We ran a collision-limit estimate on r2SCAN-D4//PBE0-D3(BJ) with Lindemann falloff on the gas-phase reaction Rh2Cl2(CO)4 → Rh2Cl2(CO)3 + CO (remark: not checked against measurements) and found that its upper-limit log10 k (k in s⁻¹) at 300 °C with 100 Pa of N2 as bath gas is -3.8. When the gas-phase reaction HfI3 → HfI2 + I is calculated with a collision-limit estimate on PBE0-D3(BJ) with Lindemann falloff (remark: not checked against measurements), the upper-limit log10 k (k in s⁻¹) at 300 °C with 100 Pa of N2 as bath gas is -18.8.